Computed values

HfO<sub>4</sub>Si [No. 141], La atom occupying a Hf lattice site neighboring a B atom occupying a Si lattice site, charge 0, Cs symmetry / r²SCAN / mean B–O distance (defect B to 2 O neighbours) 1.375 angstrom / net spin magnetic moment 0 Bohr magnetons